DFT results

| Crystal | System | Functional | Remark | Result |
|---|---|---|---|---|
| bare Ru(0001) | reaction HfI4 → HfI3* + I* at a full inhibitor layer of 3-hexyne (bound by hexyne → C6H9* + ½ H2; 3.2 per nm²), less one molecule per cell,, 1.57 nm² cell | rev-vdW-DF2//r2SCAN+rVV10 | not checked against measurements; other bonds change too; the inhibitors move aside, over an unknown barrier | ΔE$_{rxn}$ (separated reactants → adsorbed products) -1.49 eV |
| Rh(C$_{2}$H$_{4}$)F$_{5}$* dissociation into RhF$_{5}$* and C$_{2}$H$_{4}$* on Rh(111) | - | r2SCAN+rVV10//rev-vdW-DF2 | this method puts whole depositions too far uphill; the slab's lower magnetic state isn't used | reaction energy relative to isolated adsorbed species, without coadsorbate interactions -0.69 eV |
| reaction acac* → CH3C(CH)O* + CH3CO* on Al/Rh-terminated RhAl(110) | acac: acetylacetonate | RPBE//rev-vdW-DF2 | not checked against measurements | reaction energy relative to isolated adsorbed species, without coadsorbate interactions -0.17 eV |
| adsorbate-free W(110) | reaction SiHMe3 → SiMe3* + H* (dissociative adsorption), 1.13 nm² cell | rev-vdW-DF2//r2SCAN+rVV10 | not checked against measurements | ΔE$_{rxn}$ from the separated reactants to the product -1.92 eV |
| decomposition of adsorbed Mo(HCl)(NH$_{2}$)Cl$_{3}$ to adsorbed Mo(NH$_{2}$)Cl$_{3}$ and HCl over the Mo/N-terminated (001) surface of β-Mo$_{2}$N | - | optB88-vdW//rev-vdW-DF2 | this method puts whole depositions too far uphill | reaction energy relative to isolated adsorbed species, without coadsorbate interactions -0.06 eV |
| surface reaction CH$_{3}$OH(ads) + Cl(ads) → CH$_{3}$O(ads) + HCl(ads) on Co(0001) | - | r2SCAN+rVV10//rev-vdW-DF2 | not checked against measurements | reaction energy relative to isolated adsorbed species, without coadsorbate interactions 1.05 eV |
| Ge(100)-2×1 with the dangling bond of every dimer atom saturated by one H | etch step (*Ge)GeF3 + HF(g) → *GeH + GeF4(g) (HF breaking the last Ge-Ge back bond; once the site has reacted with 2 HF), 1.28 nm² cell | RPBE//r2SCAN+rVV10 | not checked against measurements; may include the relief of strain in an etched pit | overall reaction energy (isolated reactants to isolated products) -0.04 eV; reaction energy from separated reactants to adsorbed products 0.93 eV; desorption energy of the gas-phase product -0.97 eV |
| reaction TiBr* + H* → Ti* + HBr* on Al-terminated γ-TiAl(110) | - | r2SCAN+rVV10//rev-vdW-DF2 | this method puts whole depositions too far uphill; the energy of spin polarization is rev-vdW-DF2's; the slab's lower magnetic state isn't used | reaction energy relative to isolated adsorbed species, without coadsorbate interactions 2.80 eV |
| native oxide of Co metal (wurtzite CoO(0001) model, 5.7 bridging OH groups per nm²) | reaction Ru(dmbd)(CO)3 → C9H9O3Ru* + H* (by C-H scission; Ru(dmbd)(CO)3 = tricarbonyl(2,3-dimethylbutadiene)ruthenium), 1.40 nm² cell | HSE06-D3(BJ)//r2SCAN+rVV10 | not checked against measurements | ΔE$_{rxn}$ (separated reactants → adsorbed products) -0.10 eV |
| Si(111):H with one H per top Si | etch step (*Si)2SiBr2 + Br(g) → (*Si)SiBr3 + *Si• (Br• breaking the Si-Si back bond; once the site has reacted with 1 HBr), 1.15 nm² cell | HSE06-D3(BJ)//r2SCAN+rVV10 with a CCSD(T) cluster correction | not checked against measurements; the path was followed in a higher electronic state; without the halogen atom's spin-orbit coupling | ΔE from the separated reactants to the product -0.90 eV |
| fluorinated α-phase Al$_{2}$O$_{3}$(0001) with 15.3 F per square nanometre | ligand transfer F* + SiCl3(CH3) → Cl* + SiFCl2(CH3), which hands Cl to a top Al atom (originally bonded to 3 O and 3 F), 1.37 nm² cell | RPBE//r2SCAN+rVV10 | not checked against measurements; a surface atom is also pulled from its site; the product has a lower form | overall reaction energy, separated reactants to separated products 1.51 eV; E$_{des}$ of the gaseous product -0.19 eV |
| the reaction Al(C2H5)2* → Al(C2H5)* + C2H5* on Al-terminated θ-CuAl2(001) | - | RPBE//rev-vdW-DF2 | this method puts whole depositions too far uphill | reaction energy relative to isolated adsorbed species, without coadsorbate interactions -0.38 eV |
| clean Si$_{0.5}$Ge$_{0.5}$(001)-(2×1) surface of a layer commensurate with the silicon lattice (−2.0% in-plane strain) | reaction Ge (adatom) + Si (top layer) → Ge (top layer) + Si (adatom) (an adatom's exchange into the top layer), 2.36 nm² cell | RPBE//r2SCAN+rVV10 | not checked against measurements; one random arrangement of the alloy | reaction energy (negative = exothermic) 0.35 eV |
| dissociation of adsorbed CHCHCHO into adsorbed CHCHCH and O on Cu(111) | - | RPBE//rev-vdW-DF2 | not checked against measurements | reaction energy relative to isolated adsorbed species, without coadsorbate interactions 0.99 eV |
| bare Mo(110) | reaction [C4H9S]* + Mo(cht)(CO)3 → [C4H9S]Mo(cht)(CO)2* + CO (Mo(cht)(CO)3 = tricarbonyl(cycloheptatriene)molybdenum) at a full inhibitor layer of butanethiol (bound by BuSH → C4H9S* + ½ H2; 5.9 per nm²), 1.54 nm² cell | r2SCAN+rVV10 | not checked against measurements; the separated products may be too high | overall reaction energy, separated reactants to separated products 2.26 eV |
| non-crystalline Si$_{3}$N$_{4}$ with 4.3 surface NH$_{2}$ and 4.3 surface NH per square nanometer | reaction N-H* + Ti(NMe2)4 → N-Ti(NMe2)3* + HNMe2 (Ti(NMe2)4 = tetrakis(dimethylamido)titanium) at a full inhibitor layer of acetylacetone (enol) (bound by Hacac + NH2* → C5H7O2* + NH3; 3.4 per nm²), less one molecule per cell,, 1.16 nm² cell | ωB97M-V//r2SCAN+rVV10 | not checked against measurements; its edge-sharing tetrahedra may be unusually reactive; one patch of a glass that a learned potential made; the slab has a lower form | ΔE$_{rxn}$ (separated reactants → adsorbed products) 1.28 eV; overall reaction energy, separated reactants to separated products 0.31 eV |